formula & space group & system & theory & remark & result \\
\hline
surface reaction (CH$_{3}$)$_{3}$CNH$_{2}$_ads → CH$_{3}$C(CH$_{2}$)(CH$_{3}$)NH$_{2}$_ads + H_ads on single-crystal Co(0001) & - & - & r2SCAN+rVV10//rev-vdW-DF2 & the same calculation in rev-vdW-DF2 missed its lab check & activation barrier from the adsorbed reactant 0.93 eV; energy of the transition state relative to the gas-phase reactant -0.35 eV \\
near-interface Si vacancy in SiO$_{2}$/Si(111) & - & 1.5 Å into the Si from interface 2, at a site bonded to 4 Si & TASK & one site in one model; shallow levels aren't counted; includes a wider rearrangement of the stack; the carrier is trapped on other atoms nearby & stable charge with the Fermi level at the VBM of Si 0.00 e; stable charge with the Fermi level at the CBM of Si -1 e \\
amorphous SiO2 with 4.1 F per nm² & - & etch step (*O)SiF3 + HF(g) + HF(g) → *OH + HF(g) + SiF4(g) (HF breaking the last Si-O back bond, with a second HF as the proton's relay; once the site has reacted with 2 HF), at the Si that starts bonded to F at 1.56, F at 1.57, F at 1.57 and O at 1.60 Å, whose 1.60 Å bond breaks, 1.45 nm² cell & r2SCAN+rVV10 & this method missed its lab check on barriers; one patch of a glass that a learned potential made; one site of one small amorphous model; the surface is metastable, as it has a lower form & activation barrier (from the adsorbed state) 1.06 eV; transition-state energy (relative to the separated reactants) 0.03 eV; reverse barrier (from the adsorbed products) 0.76 eV \\
non-centrosymmetric orthorhombic Pca21 ZrO$_{2}$ co-substituted with N on 3.12% of the anion positions and Cl on 3.12% of the anion positions & - & stress-free, Zr32O60N2Cl2 cell & HSE06 & not checked against measurements & lattice constant a 5.301 Å; lattice constant b 5.094 Å; lattice constant c 5.114 Å \\
gas-phase dissociative ionization e⁻ + Sn(OEt)4 → Sn(OEt)3 + OEt⁺ (rearranged) + 2 e⁻ & - & - & PBE0-D3(BJ)//ωB97X-D3(BJ) & not checked against measurements & thermochemical threshold energy at 0 K 9.35 eV \\
excess carbon atom in a-W$_{4}$N & - & in one cell, at the highest saddle of the easiest endless path, with nearby atoms W 1.93, W 1.98, W 2.18, W 2.23, W 2.36 Å away, without zero-point energy & RPBE on rescaled r2SCAN geometries & not checked against measurements; for H in metallic glasses such barriers are mostly above the measured ones; a learned potential made the glass & activation energy of permeation (per atom, from diamond) 1.72 eV; activation energy of diffusion 2.74 eV \\
Si$_{2}$CN$_{4}$ & Aea2 & Pb at the Si position & G₀W₀@r2SCAN + r2SCAN relaxation energies & spin-orbit coupling matters here, and is left out; a charge may not be stable; the host's gap may be too narrow; not converged with the cell's size; not checked against measurements & transition level above valence band (0/-1) 2.97 eV; transition level above valence band (-1/-2) 2.94 eV \\
one Sr atom on free-standing monolayer 1H-MoSe2 with two Se vacancies, one in each face and as close as they can be & - & - & r2SCAN+rVV10 & not checked against measurements; assumes that the spin changes freely & barrier to pass through the sheet from where it lands 4.03 eV \\